Calculations on CaMgCu (space group P2$_1$/c) with DFT (r2SCAN) yield an average Bader charge of Ca of 1.30 e, an average Bader charge of Mg of 0.86 e and an average Bader charge of Cu of -2.16 e.

Calculations on URh2Ge2 (space group I4/mmm) with DFT (r2SCAN) yield a U spin moment magnitude (with SOC) of 2.30 Bohr magnetons.

With r2SCAN+rVV10, we obtain for rocksalt LaSb a modulus of elasticity in shear of 33.7 GPa, an elastic modulus of 84.6 GPa, a Poisson's coefficient ν of 0.25, a density of 6.21 g/cm^3, a hydrostatic bulk modulus of 57.4 GPa and a universal anisotropic index of 1.4. Measurements on it find a bulk modulus of 71.5 GPa.

With DFT (r2SCAN), we obtain for Sr$_2$ZnGe$_2$O$_7$ (space group P$\bar{4}$2$_1$m) an effective hole mass parallel to the ab plane of 7.3 m0 and a c-axis hole mass m$_h$,c of 7.9 m0.

Calculations on Rh$_9$Ir$_2$Cu (space group P4/mmm) with DFT (r2SCAN) yield a L* of 92, a color coordinate a* of 0.00, a CIE b* of 3 and a CIELAB chroma C* of 3.

With DFT (r2SCAN), we obtain for Ti$_4$CN (space group P2/m) a hydrostatic bulk modulus of 163 GPa.

Calculations on NaAlVF$_6$ (space group P$\bar{3}$1c) with r2SCAN + SOC yield a MAE density of 0.062 MJ/m³ and a magneto-crystalline anisotropy energy E$_{MCA}$ of 0.042 meV per magnetic atom.

Calculations on 121Sb Mössbauer spectroscopy of AlSb (space group P4$_2$/mnm) with r2SCAN+rVV10 yield a Sb isomer shift δ (vs. InSb) of 1.38 mm/s, a quadrupolar coupling constant at the Sb nucleus of -0.40 mm/s, a zz component of the Sb electric-field-gradient tensor in its principal axis system of 0.91 ×10²¹ V/m² and an EFG asymmetry parameter η at the Sb site of 0.10.

With DFT (r2SCAN), we obtain for LaIrAl$_3$ (space group I4mm) an ω$_p$ of 4.63 eV, a root-mean-square Fermi velocity of 5.49 ×10⁵ m/s, a λ × ρ$_0$ of 13.1 ×10⁻¹⁶ Ω m², an ω$_p$,min of 3.55 eV, a maximum plasma frequency of 5.08 eV and a ρ × λ (best axis) of 10.7 ×10⁻¹⁶ Ω m².

With DFT (r2SCAN), we obtain for Sc$_3$Ni$_2$Zn$_9$ (space group Immm) an imaginary dielectric function ε$_2$ (interband only) at 0.5 eV of 96, an imaginary dielectric function ε$_2$ (interband only) at 0.75 eV of 56, an imaginary dielectric function ε$_2$ (interband only) at 1 eV of 39, an imaginary dielectric function ε$_2$ (interband only) at 1.25 eV of 29, an imaginary dielectric function ε$_2$ (interband only) at 1.5 eV of 22 and an imaginary dielectric function ε$_2$ (interband only) at 2 eV of 14.

With DFT (r2SCAN), we obtain for Li$_3$SmBi$_2$ (space group P$\bar{3}$m1) an electronic density of states at the Fermi level N(E$_F$) of 0.026 per eV per atom.

Calculations on MnCoRuGa (space group F$\bar{4}$3m) with DFT (r2SCAN) yield a Mn 3d electron count per atom (filled states) of 5.6, an occupied Mn 3d band centre relative to E$_F$ of -2.54 eV, a Co 3d electron count per atom (filled states) of 7.9, an occupied Co 3d band centre relative to E$_F$ of -1.83 eV, a Ru 4d electron count per atom (filled states) of 7.5 and an occupied Ru 4d band centre relative to E$_F$ of -2.46 eV.

With DFT (r2SCAN), we obtain for CuMgSi$_2$O$_6$ (space group C2/c) a net magnetic moment μ of 0.00 Bohr magnetons per atom.

Calculations on Zr$_4$Rh$_{12}$P (space group Im$\bar{3}$m) with DFT (r2SCAN) yield an ω$_p$ of 4.00 eV, a root-mean-square Fermi velocity of 3.45 ×10⁵ m/s and a λ × ρ$_0$ of 12.4 ×10⁻¹⁶ Ω m².

With r2SCAN+rVV10, we obtain for Ag$_2$TeSe$_2$S (space group Cc) an Ag 4d electron count per atom (filled states) of 9.8, a VBM-referenced center of mass of the occupied Ag 4d partial DOS of -3.64 eV, a Te 5s electron count per atom (filled states) of 1.9, a VBM-referenced center of mass of the occupied Te 5s partial DOS of -12.34 eV, a Te 5p electron count per atom (filled states) of 3.3 and a Se 4p electron count per atom (filled states) of 4.6.

Calculations on C12H18O2S (space group P-1) with r2SCAN+rVV10 yield an E_above_hull of 170 meV atom⁻¹, an E$_{coh}$ of 4.50 eV per atom and a density of 1.39 g/cm^3.

Calculations on HgMn(SCN)$_4$ (space group I$\bar{4}$) with DFT (r2SCAN) yield an average volume per atom of 20.3 Å³ per atom.

With r2SCAN+rVV10, we obtain for TiTeSe$_4$ (space group Imma) a VBM-referenced center of mass of the occupied Se 4p partial DOS of -2.97 eV.

Calculations on Sr$_3$Mg$_7$Zn$_2$ (space group R$\bar{3}$m) with DFT (r2SCAN) yield an elastic tensor component C$_{11}$ of 51.9 GPa, an elastic tensor component C$_{12}$ of 17.9 GPa, an elastic tensor component C$_{13}$ of 21.1 GPa, an elastic tensor component C$_{33}$ of 60.5 GPa, an elastic tensor component C$_{44}$ of 22.7 GPa and an elastic tensor component C$_{14}$ of 2.3 GPa.

Calculations on BaScNpO$_6$ (space group P$\bar{3}$1c) with DFT (r2SCAN) yield an E_above_hull of 76 meV atom⁻¹, an E$_{coh}$ of 6.24 eV per atom, a density of 5.69 g/cm^3 and a DFT+SOC formation energy of -3.233 eV per atom.

Calculations on CoIn$_2$O$_4$ (space group Fd$\bar{3}$m) with r2SCAN+U yield an elastic tensor component C$_{11}$ of 218 GPa, an elastic tensor component C$_{12}$ of 127 GPa and an elastic tensor component C$_{44}$ of 73.9 GPa.

With hybrid DFT (HSE06), we obtain for CsGd$_2$F$_7$ (space group Cmmm) a calculated E$_g$ (direct) of 8.63 eV.

With DFT (r2SCAN), we obtain for Sr$_2$NiBiN (space group P4/mmm) a hyperbolic window width of 2.13 eV and a mean imaginary part of the interband dielectric function from 800 to 2500 nm of 3.8.

Calculations on LaPt$_2$Sb$_2$ (space group P2$_1$/m) with DFT (r2SCAN) yield an elastic tensor component C$_{44}$ of 37.4 GPa, an elastic tensor component C$_{55}$ of 34.8 GPa, an elastic tensor component C$_{66}$ of 30.6 GPa, an elastic tensor component C$_{15}$ of 7.2 GPa, an elastic tensor component C$_{25}$ of -5.9 GPa and an elastic tensor component C$_{35}$ of 1.3 GPa.